DFT results

Q: What does r2SCAN give for Mn3CrB2 in Fmm2, No. 42?
A: The rigidity modulus is 190 GPa and the tensile modulus is 446 GPa.

Q: What does HSE06 give for TaO2Br2 in P-1, No. 2?
A: The computed smallest direct band-gap energy Eg,dir is 1.77 eV.

Task: estimate the r2SCAN result for W5Ta3B7 in Amm2, No. 38.
Answer: V/N 11.2 Å3/atom

Q: What does r2SCAN give for nickel(III) phosphate in P3_121, No. 152?
A: The V/N is 12.8 Å3/atom.